DFT results

Compound & Symmetry & Case & Functional & Calculated direct band gap [eV] \\
\hline
NaLiSbNbS$_6$ & R3 & +3% uniaxial strain along [0001] & DFT-PBE & 0.570 \\